Simulation summary

When a neutral v(Cl) center in a sheet of ZrBrCl (36-site supercell) is calculated with HISS, the EA is 3.62 eV. When the NaCdSbS3(110) surface [C2/c, no. 15] (8.5 Å thin film) is calculated with DFT (LDA), the EA is 4.35 eV. When the (110) surface of Mg2TaN3 [C2/c] (5.0 Å film) is calculated with BLYP, the EA is 2.35 eV. When a freestanding sheet of aluminum bismuth selenide (AlBiSe) is calculated with DFT-r2SCAN, the EA is 3.08 eV. We ran r2SCAN+SOC on the (001) surface of Zr5Te4 [I4/m] (3.8 Å film) and found that its EA is 3.58 eV. We ran r2SCAN+rVV10 on the Sr2ZnPAs(100) surface [P21/m, no. 11] (14.1 Å thin film) and found that its EA is 2.36 eV. We ran r2SCAN+rVV10 on a (11-20) slab of lead aluminum zirconium oxide (PbAl2ZrO6) [P-3m1, no. 164] (6.9 Å thin film) and found that its EA is 2.93 eV. We ran DFT-r2SCAN on a (010) slab of lead zirconate (PbZrO3) [P21/c, no. 14] (11.1 Å thin film) and found that its EA is 1.94 eV. We ran DFT-r2SCAN on the In3Ga2P2Sb3(11-20) surface [R3m, no. 160] (4.3 Å thin film) and found that its EA is 3.68 eV. When a (10-10) film of LiLaAg2P2 (about 15 Å thick (on the ordered crystal's own axes), with Cu for the outermost Ag) is calculated with DFT-HSE06, the EA is 2.98 eV. We ran DFT (LDA) on the AcOH(10-10) surface [R-3m, no. 166] (6.0 Å thin film) and found that its EA is 2.62 eV. We ran DFT (LDA) on the (001) surface of CdGa2SnO6 [C2/c] (8.3 Å film) and found that its EA is 5.79 eV.